Task: estimate the HSE06 result for GeNb2O6 (R3).
Answer: calculated E_g (direct) 3.10 eV and bandgap calculated with spin–orbit coupling (SOC) 3.02 eV

Q: What does r²SCAN+rVV10 give for SmRb3P2S8 (#4) (remark: 4f levels left out)?
A: The calculated E_g (direct) is 2.42 eV.